Compound, System, Method, Remark, Log10 of the zero-point-corrected forward rate per second (at 125 °C), Log10 of the zero-point-corrected forward rate per second (at 400 °C), Log10 of the zero-point-corrected reverse rate per second (at 125 °C), Log10 of the zero-point-corrected reverse rate per second (at 400 °C)
regular Al–O bond near the Al2O3/GaN(0001) interface, "1.1 Å into the amorphous Al2O3 from interface 2, the N face, (000-1), of GaN against Al2O3, total charge 0, reaction: Al-O + H2 → Al-H + H-O", HSE06 + transition-state theory with a kT/h prefactor, one path at one site in one model; not checked against measurements, -8.4, 0.5, 8.8, 10.7